{"formula": "ordered Sb2AsTe0.5S1.5", "sg": "No. 8", "case": "uniaxial strain ∥ [010]: -0.8%", "xc": "r2SCAN+D3(BJ)", "energy difference ΔE with respect to the unstrained lattice [meV/atom]": 0.361, "applied uniaxial stress (σ > 0 for tension) [GPa]": -0.549}
{"formula": "ordered Hg0.75Zn0.25S0.5Te0.5", "sg": "No. 156", "case": "(0001) plane strained biaxially by +1.2%", "xc": "Stillinger-Weber (force field)", "energy difference ΔE with respect to the unstrained lattice [meV/atom]": 2.006, "average in-plane stress (tensile positive) [GPa]": 0.960}
{"formula": "Mg2Co2Ga3", "sg": "No. 12", "case": "ε_biax = +2% in the (001) plane, all other strains zero", "xc": "PET-OMat-S (machine-learned potential)", "energy difference ΔE with respect to the unstrained lattice [meV/atom]": 6.298, "average in-plane stress (tensile positive) [GPa]": 2.997}
{"formula": "Pt7Pb", "sg": "No. 225", "case": "ε_biax = +2% in the (110) plane, all other strains zero", "xc": "SevenNet-0 (machine-learned potential)", "energy difference ΔE with respect to the unstrained lattice [meV/atom]": 14.20, "average in-plane stress (tensile positive) [GPa]": 6.722}
{"formula": "Sc3TiPd4", "sg": "No. 139", "case": "(001) plane strained biaxially by +1%", "xc": "PET-MAD-S 1.6 (machine-learned potential)", "energy difference ΔE with respect to the unstrained lattice [meV/atom]": 1.284, "average in-plane stress (tensile positive) [GPa]": 1.197}
{"formula": "HgAsSb", "sg": "No. 156", "case": "(0001) plane strained biaxially by +2%", "xc": "LDA", "remark": "doubtful", "energy difference ΔE with respect to the unstrained lattice [meV/atom]": 4.564}
{"formula": "In6S7", "sg": "No. 11", "case": "+1.6% [010] uniaxial strain, lateral dimensions fixed", "xc": "r²SCAN", "energy difference ΔE with respect to the unstrained lattice [meV/atom]": 1.638, "applied uniaxial stress (σ > 0 for tension) [GPa]": 1.457}
{"formula": "KAuCdS2", "sg": "No. 13", "case": "+1% [100] uniaxial strain, lateral dimensions fixed", "xc": "PET-OMat-S+D3(BJ) (machine-learned potential)", "energy difference ΔE with respect to the unstrained lattice [meV/atom]": 0.295, "applied uniaxial stress (σ > 0 for tension) [GPa]": 0.371}